Computed values

formula	symmetry	system	theory	remark	result
layered h-Al0.75Sc0.25N (constrained flat) with 6.25 cat.% Ca and charge-compensating nitrogen vacancies (2.08% of N sites)	-	fully relaxed, single Al33Sc12Ca3N47 SQS	PBEsol	not checked against measurements	unit-cell edge length a 3.447 Å; lattice constant c 4.289 Å
quartz (O2Si)	#154	C–H complex (C_O–H_i), total magnetic moment 0 μB for q = +1 and 1 μB for q = 0	HISS	such values missed their lab check	reorganisation energy λ for q = +1, starting at the q = 0 equilibrium geometry 1.16 eV; electron–phonon coupling strength (Huang–Rhys factor) in charge state +1, from the geometry of charge state 0 21; effective vibrational quantum ħΩ at charge +1 along the generalized coordinate Q between charge states +1 and 0 46 meV; reorganisation energy λ for q = 0, starting at the q = +1 equilibrium geometry 1.22 eV; electron–phonon coupling strength (Huang–Rhys factor) in charge state 0, from the geometry of charge state +1 20; effective vibrational quantum ħΩ at charge 0 along the generalized coordinate Q between charge states +1 and 0 50 meV
fully strained (unrelaxed in-plane) epitaxial Al layer on Fe(100)	-	3 ML thick	r²SCAN+rVV10	-	surface work function 4.32 eV; shortest adlayer–Fe(substrate) interatomic distance, first adlayer 2.47 Å; Bader atomic charge averaged over the first layer 1.01 e; abs(μ_spin) per atom (Hirshfeld, top layer) 0.04 μB
clean TiN (100) facet	-	reaction MoO2Cl2 → MoO2Cl2* (between the inhibitors) at a full inhibitor layer of aniline (bound by aniline → C6H6N* + ½ H2; 4.5 per nm²), supercell area 1.78 nm², p_gas = 10 Pa	transition-state theory on rev-vdW-DF2//r²SCAN+rVV10	not checked against measurements; from a constrained structure, not a true saddle; the top may be a constrained point on the way into the layer; with estimated vibrations	log10 of the reverse rate constant in s⁻¹ at 400 °C -9.7; log10 of the reaction probability at 400 °C -12.9
gas-phase dissociation HNiPr2 → NHiPr + iPr	-	parent molecule: diisopropylamine	CCSD(T)//ωB97X-D3(BJ)	not checked against measurements	ΔE_diss(0 K) 3.47 eV
gaseous Ge(OMe)3⁺	-	singlet, cation of: trimethoxogermanium	ωB97X-D3(BJ)	-	distance between the central Ge atom and a coordinating O atom 1.691 Å; angle between two Ge–O bonds 120 deg
a-WO3 with 4.1 OH/nm² (W native oxide model)	-	bis(ethylcyclopentadienyl)ruthenium adsorbed on a full inhibitor layer of bis(dimethylamino)dimethylsilane (bound by SiMe2(NMe2)2 + 2 H* → SiC4H13N* + C2H7N; 2.0 per nm²), simulation cell cross-section 1.46 nm²	ωB97M-V//r²SCAN+rVV10	not checked against measurements; one patch of a glass that a learned potential made	adsorption energy for molecular (undissociated) adsorption, negative if favorable -0.96 eV
initially bare GaN(10-10), after replacing 3.0 N per nm² by 3 Cl each	-	removal of one surface atom as GaCl3(g), 0.99 nm² cell	HSE06//r²SCAN+rVV10	not checked against measurements; a rebuilt layer, which a real surface needn't reach; an upper bound	ΔE_rem (minimum over sites found, any ligands supplied by the surface) 2.29 eV
N dangling bond (backed by two Si) with added H near the interface of nitrided SiO2 on Si(001)	-	2.0 Å into the a-SiO2 from interface 2	HISS	one site in one model; shallow levels aren't counted; a lower structure may be missing	charge state of lowest formation energy over the whole Si band gap 0.00 e
SiH3(NiPr2)(ads) on clean Cu(111)	-	intact molecule, surface coverage 1.14 nm^-2	r²SCAN+rVV10	this method missed its lab check; at best metastable, as a reacted form is lower in r2SCAN+rVV10	ΔE_ads (negative means binding) -1.21 eV
NV2	#162	Al diffusion via vacancies, substitutional on the V site, paired with a V vacancy, chemical potentials limited by the elemental phases or spontaneous vacancy formation, competing compounds neglected	RPBE on r²SCAN geometries	the same calculation in r2SCAN missed its lab check; diffusion in real samples may be far faster	Q with thermal equilibrium vacancies (V-rich limit) 4.86 eV; Q with thermal equilibrium vacancies (N-rich limit) 3.59 eV
surface reaction CO2(a) → CO(a) + O(a) on the Si termination of hexagonal MoSi2(10-11)	-	-	r²SCAN+rVV10//rev-vdW-DF2	not checked against measurements	energy of reaction with all species adsorbed separately -1.07 eV
interstitial molecular O2 in low-density amorphous InGaZnO4 (ρ = 5.24 g/cm³)	-	site next to a void, relaxing at q = 0 to triplet O2 with one O–Zn bond of 2.40 Å and no metal bond on the other O	DD-PBE0	a learned potential made the glass; not checked against measurements, and a related check on crystals missed; one site in one model	effective U of the defect 0.44 eV
P42/nmc ZrO2 containing 1.56% uncompensated V_O per O site	-	sharing the in-plane lattice of the polar phase's (111) film at -2% biaxial strain, in the orientation where its own energy is lowest, Zr32O63 computational cell	r²SCAN	the same calculation in r2SCAN+rVV10 missed its lab check	mean static dielectric constant at fixed strain 52.2; clamped out-of-plane static dielectric constant, with the fourfold axis tilted about 55° from the normal 73.7; smallest principal static relative permittivity, strain-clamped 17.8; middle eigenvalue of the static dielectric tensor at fixed strain 42.9; largest principal static ε_r at constant strain 95.9
cleavage of the Ge–H bond in the SiGe cluster model GeH(SiH3)(OH)-H by aqueous F⁻	-	extra explicit waters: 3, etchant: 1 M, mechanism: associative, path: alternative to the lowest found	DLPNO-CCSD(T)/CBS//B3LYP-D4 plus ωB97M-V/SMD solvation	this method missed its lab check; rough, as a constrained structure stands in for a saddle; ωB97M-V's barriers for Ge and SiGe are far above those from measured etch rates	Gibbs free energy barrier at 25 °C (largest rise from the reactants or any preceding minimum) 164.3 kJ mol⁻¹
zincblende InP	#216	H interstitial, most favourable atomic arrangement for each defect charge	r²SCAN	one charge would lose its carrier to a band	(+1/-1) level relative to the valence band maximum 1.03 eV; pressure dependence of the (+1/-1) level above E_V, d(E_T − E_V)/dP -42 meV/GPa; pressure coefficient of the depth of the (+1/-1) charge transition level below the conduction band edge 127 meV/GPa
amorphous In-Ga-Zn oxide (In:Ga:Zn = 3:1:2)	-	O atom (bonded to 4 In; 3.05 Å from the defect) at interstitial H (charge -1; as a hydroxyl; nearest metals In at 2.3 Å, In at 2.4 Å, In at 2.4 Å, In at 2.8 Å and In at 2.9 Å)	LAK on r²SCAN geometries	such values missed their lab check; a learned potential made the glass; it may ionize in a larger cell; metals trap two of the electrons, and in HSE06 such forms are almost never as stable as charge +1	¹⁷O quadrupolar coupling constant C_Q 1.73 MHz
a-InGaZnO (In:Ga:Zn = 2:1:1)	-	Zn atom (bonded to 5 O; 3.70 Å from the defect) at an O vacancy holding one H (charge -1; as H on metal; the missing O was bonded to 2 In and 1 Ga; nearest metals Ga at 1.5 Å, In at 1.7 Å, In at 2.3 Å, Ga at 3.8 Å and In at 3.9 Å)	r²SCAN	such values missed their lab check; a learned potential made the glass; metals trap two of the electrons, and in HSE06 such forms are almost never as stable as charge +1	⁶⁷Zn quadrupolar coupling constant C_Q -10.5 MHz; η (EFG) 0.75
Ge(100)-(2×1):H,OH (one of each per dimer, OH at the same end of every dimer in a row)	-	band of the O-H stretch of OH bonded to Ge (one mode per cell) at the reacting site after the step O-H* + SiMe3(NMe2) → O-SiMe3* + HNMe2, supercell cross-section 1.3 nm²	PBEsol	not checked against measurements; the product may have lower forms	I_IR per cell (E ⊥ surface) 21 km/mol
Ti in place of one Si atom in the top plane of the Ru/Si-terminated CsCl-type RuSi(110) surface	-	-	BEEF-vdW on rescaled rev-vdW-DF2 geometries	the same calculation in rev-vdW-DF2 missed its lab check on pure metals	substitution energy E_sub (Ti on the Si site, elemental solid reference states) -0.41 eV; E_segr from a like site at 4.2 Å depth to this site (negative if exothermic) 0.50 eV
C interstitial segregant at the (101)[010] symmetrical tilt grain boundary in CuAl2 (θ phase)	-	ground-state solute position, one solute per 0.92 nm² of boundary	r²SCAN	a lower structure of the clean boundary exists	r_min(C–Al) measured from the solute 1.94 Å; Bader charge of the C solute -3.15 e; V_Voronoi of the C solute 10.0 Å3
surface-bound SiHI on PtSi (011) in the b < a < c axis setting, Si-terminated	-	-	rev-vdW-DF2	this method missed its lab check	reaction energy to form it from the gases SiH4, HI and H2 -1.47 eV
Rh	Fm-3m	randomly placed interstitial C atoms, 5.8 per 100 lattice sites	LDA on PBEsol geometries	-	DOS at E_F 1.3 states/(eV atom)
subsurface F_i in W(110)	-	weakest-bound F at 5.3 atoms/nm² (3/cell), most stable subsurface site at depth ≤ 2.15 Å, others still adsorbed	BEEF-vdW on rescaled rev-vdW-DF2 geometries	the same calculation in rev-vdW-DF2 missed its lab check on pure metals	energy relative to the F adatom 5.24 eV
gaseous SiHMe2Cl	-	name: chlorodimethylsilane	binary-encounter-Bethe (BEB) theory on Hartree-Fock orbitals with an ωB97M-V threshold	not checked against measurements	σ_ion (total, electron impact, 100 eV) 11.9 Å²; σ_ion (total, electron impact, 200 eV) 9.21 Å²; σ_ion (total, electron impact, 500 eV) 5.27 Å²; σ_ion (total, electron impact, 1000 eV) 3.16 Å²
SiMe2Cl2 adsorbed on Si(100)-(2×1), with one H on each dimer atom	-	coverage 0.85 per nm², intact	HSE06-D3//r²SCAN+rVV10	not checked against measurements	ΔE_ads (negative means binding) -0.46 eV
monoclinic HfO2	#14	F–H complex (F_O–H_i), O site with Hf coordination number 3 and average bond distance 2.08 Å, supercell moment 1 μB for charge +1, 0 μB for charge 0, metastable atomic arrangement for charge +1	DD-r²SCAN	one charge is never the lowest (negative U); one vibration describes it poorly; such values missed their lab check	electron–phonon coupling strength (Huang–Rhys factor) in charge state +1, from the geometry of charge state 0 50; effective vibrational quantum ħΩ at charge +1 along the generalized coordinate Q between charge states +1 and 0 32 meV; electron–phonon coupling strength (Huang–Rhys factor) in charge state 0, from the geometry of charge state +1 48; effective vibrational quantum ħΩ at charge 0 along the generalized coordinate Q between charge states +1 and 0 47 meV; emission linewidth at 0 K for electron capture by the +1 charge state 0.66 eV
reaction IrCp(CO)2* + H* → Ir(CO)2* + CpH* on Al/Ir-terminated IrAl(110)	-	-	r²SCAN+rVV10//rev-vdW-DF2	the same calculation in rev-vdW-DF2 missed its lab check; a much lower path may exist; DFT didn't follow the whole path	reaction barrier referenced to the separately adsorbed reactants 1.99 eV
wurtzite AlN containing 33.3 at.% gadolinium relative to total cations	-	(0001) film, +2% biaxial strain, Al32Gd16N48 SQS cell, homogeneous polarization switching via the h-BN-like structure	r²SCAN+rVV10	not checked against measurements	energy barrier for polarization reversal 279.2 meV per formula unit; energy difference between the reversed and initial states at fixed dopant positions 1.3 meV per formula unit
hafnon (HfO4Si)	-	Al dopant on a Si site, total magnetic moment 2 μB for q = +1 and 1 μB for q = 0	HISS	the same atoms are lower as another defect; such values missed their lab check	E_em for electron capture at q = +1 (vertical, if radiative) 6.01 eV; vertical absorption energy for exciting a valence band electron to the defect at charge +1 2.20 eV
amorphous In-Ga-Zn oxide (In:Ga:Zn = 1:2:1)	-	O atom (bonded to 1 Ga and 2 Zn; 2.35 Å from the defect) at an O vacancy (charge 0; the missing O was bonded to 1 In and 2 Ga; nearest metals Ga at 1.4 Å, In at 1.7 Å, Ga at 2.9 Å, Zn at 3.3 Å and Ga at 3.4 Å)	r²SCAN	such values missed their lab check; a learned potential made the glass	¹⁷O quadrupolar coupling constant C_Q -3.25 MHz; η (EFG) 0.83
clean (110)-oriented NiAl surface	-	surface Al atom (bonded to 6 Ni and 4 Al, and to Cl of the adsorbate; 0.1 Å above the adsorbate-free surface's top heavy atom; one of 3 alike) beside reacted GeCl4 (split into Cl3Ge (on Al and Ni) and Cl (on Al and Ni)), θ = 1.08 nm⁻²	PBEsol ΔSCF on r²SCAN+rVV10 geometries	its lab check passed, but had no case like this; other products may be lower	Al 2p3/2 binding energy shift relative to the substrate peak 0.40 eV